Computed values

Q: What does PBEsol give for the band of the Ti-Cl stretch of Cl bonded to Ti (one mode per cell) at the reacting site after the step HfCl4 → HfCl3* + Cl* on bare TiN(100) surface with no adsorbates (supercell cross-section 1.2 nm²) (remark: the product may have lower forms)?
A: The average length of the stretching bonds is 2.346 Å.

Q: What does optB88-vdW//rev-vdW-DF2 give for WO2F adsorbed on (112)-oriented, Si-terminated tetragonal WSi2 after prior adsorption of 4.8 O atoms/nm² (cell cross-section 1.24 nm^2) (remark: the same calculation in rev-vdW-DF2 missed its lab check on clean surfaces; the surface itself rearranges)?
A: The energy of adsorption (negative = exothermic) is -4.44 eV and the change in adsorbate binding energy from the clean surface (positive = weakened, negative = strengthened) is 0.10 eV.